With ωB97M-V//ωB97X-D3(BJ), we obtain for the gas-phase protolysis InCl3 + HI → InCl2I + HCl an enthalpy change from reactants to products at 298 K of -29.1 kJ mol⁻¹, a reaction Gibbs free energy (T = 100 °C, p = 1 bar) of -31.1 kJ mol⁻¹, a reaction Gibbs free energy (T = 200 °C, p = 1 bar) of -31.5 kJ mol⁻¹, a reaction Gibbs free energy (T = 300 °C, p = 1 bar) of -31.9 kJ mol⁻¹ and a reaction Gibbs free energy (T = 400 °C, p = 1 bar) of -32.2 kJ mol⁻¹.

Calculations on F at an interstitial site in C (carbon) (space group Fd3̄m) (neutral, 1 unpaired electron, 1e20 defects/cm³) with PBEsol (partly with r2SCAN force constants) + T-matrix and Boltzmann transport (remark: the same calculation in r2SCAN missed its lab check; leaves out scattering by the defect's spin or reorientation; from a small supercell, whose images affect the defect strongly; rough, as an atom is too loosely held to be harmonic) yield an avg. phonon-defect scattering rate (ΔIFC only, f = 4 THz) of 1.4 ns⁻¹, an avg. phonon-defect scattering rate (ΔIFC only, f = 6 THz) of 25 ns⁻¹, an avg. phonon-defect scattering rate (ΔIFC only, f = 8 THz) of 260 ns⁻¹, an avg. phonon-defect scattering rate (ΔIFC only, f = 12 THz) of 64 ns⁻¹, an avg. phonon-defect scattering rate (ΔIFC only, f = 16 THz) of 100 ns⁻¹ and an avg. phonon-defect scattering rate (ΔIFC only, f = 24 THz) of 100 ns⁻¹.

With transition-state theory on rev-vdW-DF2//r2SCAN+rVV10, we obtain for the reaction [C5H4N]* + MoO2Cl2 → Cl* + [C5H4N]MoO2Cl* at a full inhibitor layer of pyridine (bound by pyridine → C5H4N* + ½ H2; 4.7 per nm²) on clean (111) facet of Cu (1.48 nm² cell, gas at 10 Pa) (remark: not checked against measurements; from a constrained structure, not a true saddle; the adsorbed precursor is ionized, so this holds only at about one per cell; the product can fall back, so it assumes a further step that takes 1 s; with estimated vibrations) a log10(r_net / s⁻¹) per site at 250 °C, competing reactions neglected of -19.0, a log10(r_net / s⁻¹) per site at 400 °C, competing reactions neglected of -17.6 and a log10(r_net / s⁻¹) per site at 550 °C, competing reactions neglected of -16.7.

Calculations on the transition state of the gas-phase ligand exchange MoOF4 + SiH2Cl2 → MoH(O)F3 + SiHCl2F (singlet path) with ωB97X-D3(BJ) yield an imaginary frequency ν‡ (absolute value) of 106 cm⁻¹, a r(Mo–Si) for the extra bond linking the two reactants of 3.00 angstrom, a Mayer bond order of the extra molybdenum–silicon bond connecting the two reactant fragments of 0.22 and a net charge of the first reactant fragment from Hirshfeld population analysis of 0.04 e.